Simulation summary

[rev-vdW-DF2] amorphous InGaZnO4 with 6.9 OH per nm², band of the Al-O stretch of OH bonded to Al (mixed with the skeletal bend at Ga bonded to five O; the lower in wavenumber of 2 such; one mode per cell) at the reacting site after the step O-AlMe(OiPr)* + H2O → O-Al(OH)(OiPr)* + CH4 (earlier: AlMe2(OiPr) monomer binds at O-H and loses Me as CH4), 1.2 nm² cell (remark: one small patch, and a learned potential made the glass; the product may have lower forms): d_avg of the bonds involved in the stretching mode = 1.718 angstrom
[PBEsol] otherwise H-covered Si(110), band of the Si-H stretch of SiH bonded to three Si (one mode per cell) at the reacting site after the step Si2H6(g) → SiH3* + SiH3* (at two bonded surface atoms (bare Si and bare Ge)), 1.3 nm² cell (remark: the product may have lower forms): d_avg of the bonds involved in the stretching mode = 1.506 angstrom